{"compound": "O10 Pb2 Ta3 Tl1", "space_group": "Amm2, orthorhombic", "method": "r2SCAN", "E_f [eV per atom]": -2.47}
{"compound": "HgIBr", "space_group": "Cmc21", "method": "PBE", "E_f [eV per atom]": -0.40}
{"compound": "Si4 V3 Zr2", "space_group": "P2_1/c, monoclinic", "method": "r2SCAN", "E_f [eV per atom]": -0.83}
{"compound": "Br1 F4 In1 K2", "space_group": "P4/mmm, tetragonal", "method": "r2SCAN", "E_f [eV per atom]": -2.64}
{"compound": "Cs2HgSbI6", "space_group": "Fm-3m", "method": "r2SCAN", "E_f [eV per atom]": -0.93}
{"compound": "Na2 S3 Sn1", "space_group": "C2/m, monoclinic", "method": "PBEsol", "E_f [eV per atom]": -0.89}
{"compound": "ErRuSn", "space_group": "Pnma", "method": "PBE", "E_f [eV per atom]": -0.51}
{"compound": "beta-NiO(OH)", "observed": "NiO(OH) (phase not stated): formation enthalpy -1.014 eV/atom (298 K)", "method": "r2SCAN+U", "E_f [eV per atom]": -1.01}
{"compound": "Rb2PtBr5", "space_group": "P4/mmm", "method": "HSEsol", "E_f [eV per atom]": -1.20}
{"compound": "Co4 Ge4 Mg3", "space_group": "Immm, orthorhombic", "method": "r2SCAN", "E_f [eV per atom]": -0.09}
{"compound": "Cl3 K1 Ti1", "space_group": "C2/m, monoclinic", "method": "r2SCAN+U+rVV10", "E_f [eV per atom]": -2.04}
{"compound": "Hf1 Lu2 O6 Sr1", "space_group": "P2_1, monoclinic", "method": "r2SCAN", "E_f [eV per atom]": -3.65}
{"compound": "La3O4", "space_group": "P-3m1", "method": "r2SCAN", "E_f [eV per atom]": -3.48}
{"compound": "K4 S2 Se1", "space_group": "R-3m, rhombohedral", "method": "r2SCAN+rVV10", "E_f [eV per atom]": -1.12}
{"compound": "AgAuS2", "space_group": "P42/mmc", "method": "HSE06", "E_f [eV per atom]": -0.02}
{"compound": "K1 Na1 Se4 Y2", "space_group": "R-3m, rhombohedral", "method": "r2SCAN+rVV10", "E_f [eV per atom]": -2.03}
{"compound": "Au1 Li3 O3", "space_group": "P4_2/mnm, tetragonal", "method": "r2SCAN+rVV10", "E_f [eV per atom]": -1.52}
{"compound": "Ni3Zn2Al", "space_group": "P-3m1", "method": "PBE", "E_f [eV per atom]": -0.38}
{"compound": "Co4 F15", "space_group": "P1, triclinic", "method": "r2SCAN+U", "E_f [eV per atom]": -1.71}
{"compound": "rhombohedral GeSe", "observed": "GeSe (Pnma): formation enthalpy -50.3 kJ/mol, or -0.261 eV/atom (298.15 K, fluorine combustion calorimetry)", "method": "r2SCAN+rVV10", "E_f [eV per atom]": -0.19}
{"compound": "B4 C1 Hf3", "space_group": "P6_3/mmc, hexagonal", "method": "r2SCAN", "E_f [eV per atom]": -1.04}
{"compound": "Ce1 Nb2 O6", "space_group": "Cmmm, orthorhombic", "method": "r2SCAN", "E_f [eV per atom]": -3.16}
{"compound": "Bi3Al2Te3I2Br7", "space_group": "Cm", "method": "r2SCAN+D4", "E_f [eV per atom]": -0.81}
{"compound": "SiAsH", "space_group": "R-3", "method": "r2SCAN", "E_f [eV per atom]": -0.04}